{"compound": "amorphous InGaZnO4", "system": "In atom (neighbours O at 2.07, 2.08, 2.08, 2.16 and 2.17 Å; nearest metal Ga at 3.05 Å; 2.6 Å from the defect) at an O vacancy holding one H (charge 0; as H on metal; the missing O was bonded to 3 In and 1 Zn; nearest metals Zn at 1.8 Å, In at 2.2 Å, In at 2.4 Å, In at 2.6 Å and Zn at 3.0 Å)", "method": "HSE06 on r²SCAN geometries", "remark": "not checked against measurements; a learned potential made the glass; it may ionize in a larger cell; this method's Ga and In couplings were 30 to 70% too small in two measured radicals; the isotropic part lacks core polarization; this form is never the stable one in HSE06", "¹¹⁵In hyperfine tensor average (A_xx + A_yy + A_zz)/3 [MHz]": 165, "weakest principal hyperfine coupling to the indium-115 nucleus [MHz]": 161, "principal ¹¹⁵In hyperfine coupling constant of intermediate magnitude [MHz]": 161, "largest-magnitude principal value of the ¹¹⁵In hyperfine tensor [MHz]": 172}
{"compound": "amorphous 2:1:1 indium-gallium-zinc oxide", "system": "In atom (neighbours O at 2.06 and 2.10 Å; H at 2.04 Å; nearest metal Zn at 3.03 Å; 2.04 Å from the defect) with the most spin in its sphere at an O vacancy holding one H (charge 0; as H on metal; the missing O was bonded to 1 In, 1 Ga and 1 Zn; nearest metals Ga at 1.7 Å, Zn at 1.9 Å, In at 2.5 Å, In at 3.7 Å and In at 3.9 Å)", "method": "HSE06 on r²SCAN geometries", "remark": "not checked against measurements; a learned potential made the glass; it may ionize in a larger cell; this method's Ga and In couplings were 30 to 70% too small in two measured radicals; the isotropic part lacks core polarization; this form is never the stable one in HSE06", "¹¹⁵In hyperfine tensor average (A_xx + A_yy + A_zz)/3 [MHz]": 7746, "weakest principal hyperfine coupling to the indium-115 nucleus [MHz]": 7656, "principal ¹¹⁵In hyperfine coupling constant of intermediate magnitude [MHz]": 7658, "largest-magnitude principal value of the ¹¹⁵In hyperfine tensor [MHz]": 7923}